Computed values

1. Ag segregated at the Σ3 (111)[11̄0] symmetric tilt grain boundary in fcc Rh, solute swapped for a Rh atom 2.2 Å from the plane of the boundary, one per 0.75 nm² of boundary area: r2SCAN meta-GGA (remark: this method missed its lab check) segregation energy ΔE_seg from a bulk Rh substitutional site (negative if bound) -0.05 eV
2. Ni at the Rh(111)/α-quartz SiO₂(0001) coincidence interface with O-terminated SiO₂, substituting for Rh 1.4 Å from the interface plane, towards the SiO2, one solute atom per 0.81 nm², matched at 13:4 surface cells, rotated by 13.9°, SiO2 strained by -1.5% and -1.5%: r2SCAN meta-GGA (remark: not checked against measurements; an idealized interface, with no sites tried inside the SiO2) segregation energy ΔE_seg from a bulk Rh substitutional site (negative if bound) -1.14 eV
3. Sn segregant at the coincidence interface between Rh(111) and β-Si₃N₄(0001), solute at the most compressed of the Rh sites, 1.56 nm² of interface per solute, matching 25:3 surface unit cells, rotated 30°, Si₃N₄ at 2% and 2% strain: r2SCAN meta-GGA (remark: not checked against measurements; an idealized interface, with no sites tried inside the Si3N4) segregation energy ΔE_seg from a bulk Rh substitutional site (negative if bound) 0.43 eV